Calculated properties

With LAK with a full core hole on r2SCAN geometries, we obtain for an O atom (of a hydroxyl; neighbours In at 2.18 Å (which has 5 O), In at 2.23 Å (6 O), In at 2.52 Å (6 O); H at 0.970 Å; 0.97 Å from the defect) at interstitial H (charge +1; as a hydroxyl; nearest metals In at 2.6 Å, In at 2.6 Å, In at 2.8 Å, Ga at 3.3 Å and In at 3.3 Å) in amorphous InGaZnO₄ (remark: such values missed their lab check; a learned potential made the glass) an O K-edge NEXAFS onset shift referenced to the same atom without the defect of 2.18 eV and a defect-induced shift of the same atom's O K-edge absorption centroid of 0.84 eV.